CsK3F4 [Pm-3m, cubic] | PBE+D3(BJ) | enthalpy of mixing ΔH_mix from the Fm-3m end members CsF and KF 55.44 meV atom⁻¹